A Ga atom (bonded to 5 O; 3.56 Å from the defect) at an O vacancy holding two H (charge 0; as two H on metals; the missing O was bonded to 2 In and 1 Ga; nearest metals In at 2.0 Å, Ga at 2.0 Å, In at 2.9 Å, Ga at 3.6 Å and Ga at 3.9 Å) in InGaZnO$_4$ (amorphous) was studied in r2SCAN (remark: such values missed their lab check; a learned potential made the glass; includes a lasting rearrangement of the glass; the sign means little, as η is near 1), where its ⁷¹Ga quadrupolar coupling constant C_Q equals -20.3 MHz and its EFG tensor asymmetry equals 0.93.